Computed values

We ran PBEsol on the (110) surface of Pt$_{2}$ZnSi$_{2}$ (platinum zinc silicide) (C2/m, #12) (4.1 Å film) and found that its surface energy is 1.5 J/m². When the (101) surface of Sc3CuAl2 (P4/mmm) (6.1 Å film) is calculated with PBEsol, the work function is 3.8 eV. When intermetallic CaAuZn$_{3}$ (Cmcm, #63) is calculated with r2SCAN, the density of states within about 0.2 eV of the Fermi level is 0.410 states/eV per atom. We ran BEEF-vdW on MgSc5Zn4 (P4/mmm) (remark: doubtful: it includes the strain energy of another functional's geometry) and found that its energy of formation is -0.3 eV per atom. We ran HSE06 on Ni4GeSi3 (Pmn21) (remark: doubtful: it includes the strain energy of another functional's geometry) and found that its energy of formation is -0.5 eV per atom. We ran HISS on HfNb$_{2}$TiO$_{8}$ (hafnium niobium titanium oxide) (Imm2, #44) and found that its calculated band gap is 0.0 eV. We ran r2SCAN on intermetallic TaNbMoCr(110) (F$\bar{4}$3m, #216) (6.6 Å film) and found that its work function is 4.6 eV. We ran EAM (force field) on intermetallic CoAg$_{2}$Cu(11$\bar{2}$0) (R3m, #160) (4.1 Å film) and found that its surface energy is 1.4 J/m². We ran r2SCAN on hexagonal WC (P-6m2) and found that its lattice constant a is 2.917 Å, its lattice constant c is 2.840 Å, its density is 15.54 g/cm³, its mean distance to the nearest neighbour is 2.203 Å and its mean distance from W to its 6 nearest neighbours is 2.203 Å. In the lab, it shows a = 2.906, c = 2.838 Å (hexagonal, X-ray diffraction) and a density of 15.8 g/cm³ (ceramic, sintered). We ran DD-r2SCANH on Li substituting for Mg (site 3 of 3) in Mg3ZnO4 (C2/m) (1 in 12) and found that its calculated widest gap near the Fermi level is 3.700 eV, its net spin moment of the cell is 1 μB and its largest spin moment on one atom is 0.447 μB. We ran SCAN+rVV10 on Al$_{4}$Hf$_{2}$ZrC$_{6}$ (aluminum hafnium zirconium carbide) (R$\bar{3}$m, #166) and found that its density of states within about 0.4 eV of the Fermi level is 0.121 states/eV per atom. We ran HSE06 on neutral V$_{\mathrm{Ti}}$ (3-fold site) in Ti$_{3}$Ta$_{2}$Al$_{2}$C$_{3}$ (titanium tantalum aluminum carbide) (R$\bar{3}$m, #166) (40-atom cell, from the pure elements) (remark: doubtful: it includes the strain energy of another functional's geometry) and found that its defect formation energy is 6.5 eV. When intermetallic YPd$_{2}$Ga(001) (Pnma, #62) (8.3 Å film) is calculated with PET-OMAD-S (machine-learned potential), the surface energy is 1.3 J/m². When intermetallic W$_{5}$Ag$_{3}$(100) (Immm, #71) (6.7 Å film) is calculated with r2SCAN (remark: doubtful: the cells may differ in a second way, such as a distortion that only some of them made, so their differences needn't come from the stated change), the work function is 4.4 eV. We ran HSE06 on a neutral O vacancy in Ba2WInO6 (Fm-3m) (30-atom cell) and found that its density of states within about 0.4 eV of the Fermi level is 0.280 states/eV per atom. When rhombohedral NaN$_{3}$(10$\bar{1}$0) (8.4 Å film) is calculated with r2SCAN, the electron affinity is 1.9 eV. When UCu$_{2}$P$_{2}$ (uranium copper phosphide) (P$\bar{3}$m1, #164) is calculated with LDA, the net moment is 0.4 μB per atom. When neutral Ti$_{\mathrm{Mo}}$ in intermetallic ZrTiMoCu (F$\bar{4}$3m, #216) (32-atom cell, from the pure elements) is calculated with LDA (remark: doubtful: it includes the strain energy of another functional's geometry), the defect formation energy is 0.4 eV. We ran SOGGA on intermetallic Co$_{4}$NiCu(11$\bar{2}$0) (P3m1, #156) (7.4 Å film) and found that its density of states within about 0.2 eV of the Fermi level is 1.131 states/eV per atom, its spin polarisation near the Fermi level is -74.79 % and its largest spin moment on one atom is 1.900 μB. We ran HISS on intermetallic LuZn$_{2}$(110) (Imma, #74) (3.7 Å film) and found that its work function is 3.5 eV. When the (101) surface of ScHf4Zn5 (P4/mmm) (9.6 Å film) is calculated with PBEsol, the work function is 4.0 eV. We ran HSE12s on FeCoGa (I4mm) and found that its calculated band gap is 0.0 eV. We ran SevenNet-l3i5 (machine-learned potential) on neutral O$_{\mathrm{i}}$ in intermetallic BaPt$_{2}$CuGa$_{4}$ (R$\bar{3}$m, #166) (32-atom cell, from the pure elements) and found that its defect formation energy is -3.4 eV. When NaAgF6 (R-3) is calculated with r2SCAN, the lattice constant a is 5.071 Å and the lattice constant c is 14.61 Å. We ran PBEsol on SrRbCl3 (No. 127) and found that its elastic constant C44 is 8.07 GPa, its Poisson's ratio (Hill average) is 0.320, its longitudinal speed of sound in a polycrystal is 3.566 km/s, its transverse speed of sound in a polycrystal is 1.834 km/s and its elastic Debye temperature is 190.9 K. We ran PBEsol on intermetallic La$_{3}$Cu$_{2}$Sn$_{2}$(100) (Immm, #71) (4.4 Å film) and found that its surface energy is 1.1 J/m². We ran rev-vdW-DF2 on neutral V$_{\mathrm{Zn}}$ (next to 4 S) in Zn$_{3}$Cd$_{3}$S$_{4}$Se$_{2}$ (P$\bar{4}$m2, #115) (24-atom cell, from the pure elements) (remark: doubtful: it includes the strain energy of another functional's geometry) and found that its defect formation energy is 4.0 eV. We ran rVV10 on Ag$_{2}$RuBr$_{6}$ (silver ruthenium bromide) (R$\bar{3}$, #148) and found that its lowest optical phonon at the zone centre (negative if imaginary) is 30.22 cm⁻¹. We ran HSE06 on the (11$\bar{2}$0) surface of CaPtP (calcium platinum phosphide) (P$\bar{6}$m2, #187) (16.1 Å film) (remark: doubtful: it includes the strain energy of another functional's geometry) and found that its surface energy is 1.2 J/m². We ran HSE06 on neutral Sn$_{\mathrm{Ge}}$ (next to 2 Si and 2 Sn) in Sn$_{2}$GeSi$_{2}$ (P1, #1) (30-atom cell, from the pure elements) (remark: doubtful: it includes the strain energy of another functional's geometry) and found that its defect formation energy is 0.1 eV. When Br$_{\mathrm{Te}}$ (site 1 of 2) in PtLa$_{8}$As$_{3}$Te$_{4}$ (R$\bar{3}$m, #166) (1 in 8) is calculated with r2SCAN+SOC, the density of states within about 0.4 eV of the Fermi level is 0.602 states/eV per atom. When Ir$_{\mathrm{Zr}}$ in Zr$_{2}$Si (zirconium silicide) (I4/mcm, #140) (1 in 16) is calculated with r2SCAN+rVV10, the density of states within about 0.4 eV of the Fermi level is 0.545 states/eV per atom.